- Sb4SSeTe4 in Cm: LDA (remark: doubtful: it includes the strain energy of another functional's geometry) formation energy from the elements -0.14 eV/atom